Calculations on In$_{4}$GaBi$_{5}$ [R3m] with PBE yield a calculated density of 6.719 g/cc, a mean nearest-neighbour distance of 2.914 angstrom, a lattice constant a of 4.792 angstrom, a unit-cell edge length c of 58.69 angstrom and a mean Bi-site bond distance (CN = 4) of 2.935 angstrom.